Calculated properties

D03 FeCo3(110) surface was studied in RPBE (remark: on (110), next to Co), where its RPBE energy barrier for H2 dissociation from the molecularly adsorbed state equals 0.11 eV and its RPBE transition-state energy for H2 dissociation equals -0.05 eV.
The (100) surface of Zr2Ta3Si4 [P21/c] was studied in RPBE (remark: on (100), next to Ta), where its RPBE energy barrier for H2 dissociation from the molecularly adsorbed state equals 0.03 eV.